Compound	Space group	System	Theory	Result
ZnGa₂Se₂S₂	Cmm2, #35	superlattice period 1 + 1	DFT (PBEsol)	hole effective mass (harmonic mean over directions) 0.570 mₑ
Ta₂NiRh	Pmm2, #25	superlattice period 1 + 1	DFT (r2SCAN)	ΔH_f -0.28 eV per atom
TaTiNbMo₃	P2/c, #13	superlattice period 2 + 2	DFT (r2SCAN)	ΔH_f -0.09 eV per atom
BaLaCuSe3	P21/m	-	DFT (PBEsol)	electron band mass 0.59 mₑ
NaLiTi2S4	P21/m	2 + 2 superlattice	r2SCAN+rVV10	DOS near E_F (about ±0.4 eV) 0.477 states/eV per atom
Cu₂C₂N₂SeS	Pm, #6	superlattice period 1 + 1	hybrid DFT (HSE06)	mean atomic volume 19.2 Å³ per atom
GdNiSn	P6₃/mmc, #194	-	PET-OMat-S (machine-learned potential)	ΔH_f -0.61 eV per atom
AlGaTe₂	P4/mmm, #123	superlattice period 1 + 1	r2SCAN+D3(BJ)	DOS near E_F (about ±0.4 eV) 0.371 states/eV per atom